Computed values

With r2SCAN+rVV10, we obtain for Si on Se's site in Ge4SeS3 (P-1) (an ordered alloy) a nearest-neighbor Si-Ge distance (charge state 0) of 2.46 Å, an off-center displacement of Si (charge state 0) of 0.25 Å, a nearest-neighbor Si-Ge distance (charge state -2) of 2.45 Å and an off-center displacement of Si (charge state -2) of 0.06 Å.